r2SCAN+rVV10 predicts that AlInCl6 [C2] has a net spin moment of 0.00 μB/atom.
r²SCAN predicts that CuZrHf [Ima2] has a net spin moment of 0.00 μB/atom.
r²SCAN gives Pd2LiH2 [I4/mmm] a net spin moment of 0.00 μB/atom.
r2SCAN+rVV10 gives PaLaN2Se [P4mm] a net spin moment of 0.00 μB/atom.
HSE06 predicts that magnesite (MgCO3) [R-3c] has a net spin moment of 0.00 μB/atom.
r2SCAN+rVV10 predicts that K3PS4 [Pnma] has a net spin moment of 0.00 μB/atom.
HSE06 predicts that W2CuYO8 [P2/c] has a net spin moment of 0.00 μB/atom.
r²SCAN predicts that MoSi2-type Ti2Pd [I4/mmm] has a net spin moment of 0.00 μB/atom.
r²SCAN predicts that V2Nb [Fd-3m] has a net spin moment of 0.00 μB/atom.
rev-vdW-DF2 gives TiTe [P-6m2] a net spin moment of 0.00 μB/atom.
r2SCAN+rVV10 gives In3Zn4N5F2 [I-4m2] a net spin moment of 0.00 μB/atom.
PBEsol gives La2AlSiH3 [Pm] a net spin moment of 0.00 μB/atom.
PBEsol gives LiThCd2 [Fm-3m] a net spin moment of 0.00 μB/atom.
r²SCAN predicts that Ce2SbON [I-4m2] has a net spin moment of 0.00 μB/atom.
r²SCAN predicts that Hf2NbN3 [P-3m1] has a net spin moment of 0.00 μB/atom.
r²SCAN predicts that AlTi3 [P63/mmc] has a net spin moment of 0.00 μB/atom.